First-principles data

We ran GGA-PBEsol on a (100) slab of HfGeO$_4$ (space group Cmmm, no. 65) (6.5 Å thick) and found that its average nearest-neighbor distance is 1.881 Å, its vertical distance between the film's topmost and bottommost nuclei is 6.247 Å and its shortest interatomic distance is 1.761 Å.

When a (010) slab of TiW$_3$ (space group Cmmm, no. 65) (9.0 Å thick) is calculated with GGA-PBEsol, the average nearest-neighbor distance is 2.685 Å, the vertical distance between the film's topmost and bottommost nuclei is 6.826 Å and the shortest interatomic distance is 2.657 Å.

We ran GGA-PBEsol on the (11-20) surface of LaAgO2 (space group R-3m) (3.8 Å film) and found that its average nearest-neighbor distance is 2.047 Å, its vertical distance between the film's topmost and bottommost nuclei is 1.665 Å and its shortest interatomic distance is 1.990 Å.

When an atomically thin sheet of 3R-NbS$_2$ (thickness of 3 layers) is calculated with PBE+D3(BJ), the average nearest-neighbor distance is 2.466 Å, the distance between the outermost atomic planes is 14.99 Å and the average interlayer spacing is 5.923 Å.

When a (010) slab of Ag$_2$PdO$_2$ (space group Immm, no. 71) (9.1 Å thick) is calculated with r²SCAN, the average nearest-neighbor distance is 2.143 Å, the vertical distance between the film's topmost and bottommost nuclei is 6.917 Å and the shortest interatomic distance is 2.037 Å.

We ran GGA-PBEsol on a (100) slab of CGeSi$_4$ (space group Imm2, no. 44) (3.6 Å thick) and found that its average nearest-neighbor distance is 2.063 Å, its vertical distance between the film's topmost and bottommost nuclei is 5.971 Å and its shortest interatomic distance is 1.809 Å.

We ran GGA-PBE on a slab model of the (100) surface of In$_6$Al (approx. thickness 12 Å, Sn instead of the outermost In) and found that its average nearest-neighbor distance is 3.051 Å, its distance between the outermost atomic planes is 10.33 Å and its distance from a substituent to the closest unsubstituted atom of the slab is 2.922 Å.

We ran GGA-PBEsol on a (010) slab of WNbO$_4$ (space group Cmmm, no. 65) (10.6 Å thick) and found that its average nearest-neighbor distance is 1.955 Å, its vertical distance between the film's topmost and bottommost nuclei is 9.896 Å and its shortest interatomic distance is 1.891 Å.

We ran r²SCAN on a (010) slab of Nb$_4$As$_3$P (space group Cm, no. 8) (3.4 Å thick) and found that its average nearest-neighbor distance is 2.462 Å, its vertical distance between the film's topmost and bottommost nuclei is 4.826 Å and its shortest interatomic distance is 2.413 Å.

When a (001) slab of HfWO$_4$ (space group P2$_1$/c, no. 14) (7.7 Å thick) is calculated with LDA, the average nearest-neighbor distance is 1.910 Å, the vertical distance between the film's topmost and bottommost nuclei is 6.808 Å and the shortest interatomic distance is 1.784 Å.

When a (0001) slab of GaInO$_3$ (space group R-3, no. 148) (18.8 Å thick) is calculated with GGA-PBEsol, the average nearest-neighbor distance is 1.986 Å, the vertical distance between the film's topmost and bottommost nuclei is 16.70 Å and the shortest interatomic distance is 1.919 Å.

We ran rev-vdW-DF2 on an atomically thin sheet of graphite (C) (space group P6$_3$/mmc, no. 194) (thickness of 2 layers) and found that its average nearest-neighbor distance is 1.423 Å, its distance between the outermost atomic planes is 3.368 Å and its average interlayer spacing is 3.367 Å.

When a (100) slab of KO$_3$Cl (space group Pnma, no. 62) (13.8 Å thick) is calculated with GGA-PBE, the average nearest-neighbor distance is 1.787 Å, the vertical distance between the film's topmost and bottommost nuclei is 12.09 Å and the shortest interatomic distance is 1.506 Å.

We ran GGA-PBE on a (010) slab of Bi$_2$Sb$_2$Se$_3$Te$_3$ (space group Cm, no. 8) (8.4 Å thick) and found that its average nearest-neighbor distance is 2.720 Å, its vertical distance between the film's topmost and bottommost nuclei is 11.09 Å and its shortest interatomic distance is 2.570 Å.

We ran GGA-PBEsol on a (11-20) slab of In$_2$GaSb$_3$ (space group P3m1, no. 156) (9.0 Å thick) and found that its average nearest-neighbor distance is 2.727 Å, its vertical distance between the film's topmost and bottommost nuclei is 7.615 Å and its shortest interatomic distance is 2.634 Å.

When a (010) slab of ZrP$_2$ (space group Pnma, no. 62) (3.5 Å thick) is calculated with GGA-PBEsol, the average nearest-neighbor distance is 2.334 Å, the vertical distance between the film's topmost and bottommost nuclei is 2.061 Å and the shortest interatomic distance is 2.216 Å.